{"compound": "two-atom system of uncharged Ga and Xe in free space", "system": "lowest-energy state found, with respect to the isolated atoms", "method": "scalar-relativistic LDA", "remark": "not checked against measurements", "potential energy of interaction with the atoms 1.3 Å apart [eV]": 55.54, "potential energy of interaction with the atoms 1.4 Å apart [eV]": 38.36, "potential energy of interaction with the atoms 1.5 Å apart [eV]": 26.63, "potential energy of interaction with the atoms 1.6 Å apart [eV]": 18.53, "potential energy of interaction with the atoms 1.8 Å apart [eV]": 8.987, "potential energy of interaction with the atoms 2 Å apart [eV]": 4.311}
{"compound": "RuAl", "space_group": "Pm-3m", "system": "Ti atom occupying a Ru lattice site, Δμi ≤ 0 and vacancy E_f ≥ 0 as the only bounds on the rich limits, no limits from other compounds", "method": "optB86b-vdW on r2SCAN geometries", "remark": "not checked against measurements", "Ti impurity formation energy in the Ru-rich limit, referenced to bulk Ti [eV]": 0.06, "Ti impurity formation energy in the Al-rich limit, referenced to bulk Ti [eV]": -1.20}